DFT results

DFT-HSE06 gives magnesium beryllium selenide (MgBeSe2) (Cm, no. 8) a formation energy per atom of -1.12 eV atom⁻¹.

DFT-HSE06 gives strontium molybdenum tungsten oxide (Sr2MoWO6) (P-1, no. 2) a formation energy per atom of -2.35 eV atom⁻¹.